Computed values

When Si(111)-(2×2) with adatoms and rest atoms and 7.8 HCl nm⁻² adsorbed on the initially clean surface (1.53 nm² surface cell) is calculated with r2SCAN+rVV10 (remark: a rebuilt layer, which a real surface needn't reach; from a provisional projection), the mean ICOHP of the intact back bonds to Si before the modification (surface Si bonded to 1 H of the added atoms) is -5.19 eV and the mean ICOHP of the intact back bonds to Si after the modification (surface Si bonded to 1 H of the added atoms) is -5.57 eV.